Q: What does r2SCAN+rVV10 give for La2ZnSb4 [P-4m2]?
A: The unscreened Drude plasma energy is 4.43 eV, the smallest principal value of unscreened ħω_p is 1.69 eV, the position of the lowest plasmon resonance is 14.15 eV, the αs (opaque sample) is 50 %, the luminous transmittance of a 10 nm thick film is 30 % and the hyperbolic window width is 0.45 eV.

Q: What does r²SCAN give for NiPt [I4/mmm]?
A: The total magnetic moment per atom is 0.6 μ_B/atom.
Measurements on NiPt (disordered, Fm-3m) find a saturation moment per atom of 0.25 μB (disordered, vibrating sample magnetometer).

Q: What does r2SCAN+U give for Cs2CuFe3F12 [P-1]?
A: The opposite-spin valence band edge below the VBM is 1.01 eV and the CBM offset between the two spin channels is 0.36 eV.

Task: estimate the r²SCAN result for ThCu2In [P6_3/mmc].
Answer: enthalpy of formation -0.3 eV/atom

Q: What does r²SCAN give for La2Pt4AgZn3 [P-4m2]?
A: The Bader partial charge averaged over La sites is 1.68 e, the Bader partial charge averaged over Pt sites is -1.05 e, the Bader partial charge averaged over Ag sites is -0.11 e and the Bader partial charge averaged over Zn sites is 0.32 e.

Task: estimate the r2SCAN+rVV10 result for TlCe2S6 [Immm].
Answer: magnetic moment on the cerium atom 0.54 μ_B

Q: What does r²SCAN give for V4GaAl [Cmmm]?
A: The average atomic basin volume of vanadium from Bader analysis is 13.2 Å^3, the average atomic basin volume of gallium from Bader analysis is 17.4 Å^3 and the average atomic basin volume of aluminum from Bader analysis is 14.2 Å^3.

Task: estimate the r2SCAN+rVV10 result for ZrBr2Cl6 [C2/c].
Answer: Bader partial charge averaged over Zr sites 2.42 e, Bader partial charge averaged over Br sites 0.19 e and Bader partial charge averaged over Cl sites -0.47 e

Task: estimate the r²SCAN result for Th6Mn23 [Fm-3m].
Answer: modulus of rigidity (G) 52.2 GPa, E 125 GPa, negative ratio of transverse to axial strain 0.19, crystallographic density Dx 8.30 g cm⁻³, bulk modulus 68.0 GPa and elastic anisotropy (universal index) 0.00

Task: estimate the r²SCAN result for Pd8Al2Te [C2/m].
Answer: elastic constant C46 3.5 GPa

Task: estimate the r²SCAN result for Sc2Mg2Ag2AuIn [P-4m2].
Answer: density of electronic states at εF 0.47 per eV per atom

Q: What does r2SCAN+rVV10 give for C14H20O8 [C2]?
A: The ΔE_hull is 222 meV per atom, the cohesive energy Ec is 4.64 eV/atom and the crystallographic density Dx is 1.48 g cm⁻³.

Q: What does r²SCAN give for Au3Zn2In2 [C2/m]?
A: The principal EFG component Vzz at the Zn site is 3.07 ×10²¹ V/m², the asymmetry parameter of the electric field gradient at Zn is 0.74, the magnitude of the Zn quadrupole coupling constant is 9.06 MHz, the highest NQR transition frequency for Zn is 2.50 MHz, the principal EFG component Vzz at the In site is -4.23 ×10²¹ V/m² and the asymmetry parameter of the electric field gradient at In is 0.86.

Q: What does r2SCAN+rVV10 give for calcium superoxide [P2/m]?
A: The elastic constant C44 is 2.7 GPa, the elastic constant C55 is 11.7 GPa, the elastic constant C66 is 48.3 GPa, the elastic constant C15 is 1.8 GPa, the elastic constant C25 is -0.1 GPa and the elastic constant C35 is -3.9 GPa.

Q: What does r2SCAN+rVV10 give for Ba2LaGeSe5 [Cmc2_1]?
A: The average atomic basin volume of barium from Bader analysis is 27.5 Å^3, the average atomic basin volume of lanthanum from Bader analysis is 22.4 Å^3, the average atomic basin volume of germanium from Bader analysis is 18.0 Å^3 and the average atomic basin volume of selenium from Bader analysis is 36.1 Å^3.

Q: What does r²SCAN give for NaCaAlF6·H2O [C2/c]?
A: The principal EFG component Vzz at the Na site is 0.47 ×10²¹ V/m², the asymmetry parameter of the electric field gradient at Na is 0.71, the magnitude of the Na quadrupole coupling constant is 1.18 MHz, the highest NQR transition frequency for Na is 0.638 MHz, the principal EFG component Vzz at the Al site is -0.41 ×10²¹ V/m² and the asymmetry parameter of the electric field gradient at Al is 0.79.

Task: estimate the r²SCAN result for Y2MgIrO6 [P2_1/c].
Answer: electron effective mass along b 4.5 m₀ and effective electron mass at 10° to the c direction 46 m₀

Q: What does r2SCAN+rVV10 give for Rb2TcBr2Cl4 [I4/mmm]?
A: The site-averaged Tc spin moment (incl. induced contributions) is 3 μ_B.

Task: estimate the r²SCAN result for InWO4Cl [C2/m].
Answer: shortest W–O distance 1.77 Å, shortest In–O distance 2.13 Å and shortest In–Cl distance 2.53 Å

Task: estimate the r2SCAN+rVV10 result for LaCeN2I [P2_1/m].
Answer: electron DOS mass mde 15 m₀, effective conduction band density of states (300 K) 1.5e+21 cm^-3, energy separation between the two lowest conduction bands 0.00 eV, hole effective mass mp* 1.9 m₀, m*_DOS,h 5.6 m₀ and effective valence band density of states (300 K) 3.4e+20 cm^-3

Task: estimate the r²SCAN result for Ca3PtGe3 [C2/m].
Answer: mean atomic volume 22 A^3/atom

Task: estimate the r²SCAN result for beta-iron tetraphosphide.
Answer: Fe 3d orbital occupancy per atom 7.1, occupied Fe 3d band center relative to the valence band maximum -1.70 eV, P 3p orbital occupancy per atom 3.4 and occupied P 3p band center relative to the valence band maximum -4.68 eV

Q: What does r2SCAN+SOC give for Cu2ZnO4 [I4_1/a]?
A: The magnitude of the valence-band spin splitting is 0.00 meV, the valence-band spin-splitting constant is 0.00 eV Å, the energy separation of the spin-split conduction bands is 0.00 meV and the coefficient α of the linear-in-k spin splitting in the conduction band is 0.00 eV Å.

Task: estimate the r²SCAN result for MgAg3Al2 [P6_3/mmc] (remark: metallic, and in good metals electrons carry most of the heat).
Answer: bulk/shear modulus ratio 4.13, longitudinal sound velocity 4.10 km/s, S-wave velocity VS 1.75 km/s, average acoustic velocity 1.98 km/s, θ_Debye 229 K and κ_min 0.64 W/(m·K)